First-principles data

Q: What does r2SCAN give for a Sc12Ni5Al(100) slab in Immm, orthorhombic (nonmagnetic calculation)?
A: The surface energy γ is 1.32 J/m².

Task: estimate the r2SCAN result for a Ba4RuO6(11-20) slab in R-3c, rhombohedral.
Answer: surface energy γ 0.67 J/m²

Task: estimate the r2SCAN+rVV10 result for a NaTl3Se4(111) slab in P2/c, monoclinic.
Answer: surface energy γ 0.39 J/m²

Q: What does r2SCAN give for a Nb5Ni4P4(121) slab in I4/m, tetragonal (nonmagnetic calculation)?
A: The surface energy γ is 2.28 J/m².

Q: What does r2SCAN+rVV10 give for the (33-1) surface of Cd3TeSe2 in Cc?
A: The surface energy γ is 0.43 J/m².

Q: What does r2SCAN give for a (30-32) slab of palladium silicide (Pd2Si) in P-62m, hexagonal?
A: The surface energy γ is 1.54 J/m².

Task: estimate the r2SCAN result for a Hf5Si4(111) slab in P41212, tetragonal.
Answer: surface energy γ 2.17 J/m²

Task: estimate the r2SCAN result for a (001) slab of anhydrous zinc sulfate (ZnSO4) in I-4, tetragonal.
Answer: surface energy γ 0.62 J/m²